Computed values

[DD-r2SCANH] cristobalite-type boron orthophosphate (No. 82), geometry optimized with r2SCAN: calculated VBM–CBM gap = 12.1 eV
[revPBE+D3] monoclinic molybdenum(V) fluoride (No. 12) (remark: D3 may have made this false): calculated direct band gap = 0.37 eV
[PBEsol] orthorhombic LuNi (No. 62): lattice parameter a = 6.821 Å, length of lattice vector b = 4.006 Å, length of lattice vector c = 5.255 Å
[PBE] tetragonal pentavanadium trisilicide: lattice parameter a = 9.396 Å, length of lattice vector c = 4.730 Å [measured: a = 9.429, c = 4.757 Å]